DFT results

Mo₂Cu₃Ni (P-6m2)
functional: GGA-PBEsol
remark: without LO-TO splitting
top zone-centre optical mode: 273 cm^-1

scheelite hafnium germanate, under biaxial strain of +1.2% in the (001) plane
functional: GGA-PBEsol
static ε_r: 18